Computed values

PBEsol ΔSCF on r²SCAN+rVV10 geometries run on bare, unpassivated (0001) surface of the α polymorph of Al₂O₃, surface Al atom (bonded to 3 O, and to O of the adsorbate; 0.5 Å above the adsorbate-free surface's top heavy atom) beside reacted acetic acid (split into C2H3O2 (on Al) and H (on O)), at a coverage of 0.73/nm² (remark: its calibration, in a metal, may not carry over; other products may be lower) finished: binding energy Eb of the aluminum 2p3/2 level with respect to the vacuum level of the surface without adsorbates (calibrated to one measured line) = 78.67 eV